Simulation summary

We ran r²SCAN on Nb5Te4 (I4/m) and found that its C_abs/V of a small sphere in water (400–700 nm) is 15 μm²/μm³ and its C_abs/V of a small sphere in water (700–1350 nm) is 6.5 μm²/μm³.

We ran r²SCAN on Sr2Al3Si (Pmm2) and found that its C_abs/V of a small sphere in water (400–700 nm) is 12 μm²/μm³ and its C_abs/V of a small sphere in water (700–1350 nm) is 6.4 μm²/μm³.